| Crystal | Case | Functional | Remark | Areal density of N(film)–V(electrode) contacts [per nm²] | Smallest interatomic separation between film-side N and electrode-side V [angstrom] | Interatomic distance averaged over N(film)···V(electrode) contacts [angstrom] | Areal density of Al(film)–V(electrode) contacts [per nm²] | Smallest interatomic separation between film-side Al and electrode-side V [angstrom] | Interatomic distance averaged over Al(film)···V(electrode) contacts [angstrom] |
|---|---|---|---|---|---|---|---|---|---|
| wurtzite AlN(0001) capacitor with shorted VN(001) electrodes | 8 cation planes thick, rock-salt VN strained to fit the film, abrupt single-domain model, at the interface that the polarization points away from | r2SCAN+rVV10 | not checked against measurements; the electrode is strained by up to 7.3%; an electrode reconstructed | 17.2 | 1.99 | 2.20 | 29.2 | 2.68 | 3.01 |